DFT (r2SCAN) predicts that Cu3AsS (space group P21/m, No. 11) has a g(EF) of 0.44 per eV per atom. DFT (r2SCAN) gives SrFeGe2 (space group P21/m, No. 11) a g(EF) of 0.38 per eV per atom. DFT (r2SCAN) predicts that W2Ru5GaB2 (space group P4/mbm, No. 127) has a g(EF) of 0.23 per eV per atom. r²SCAN+U predicts that SrAc3Fe4O12 (space group Amm2, No. 38) has a g(EF) of 0.10 per eV per atom.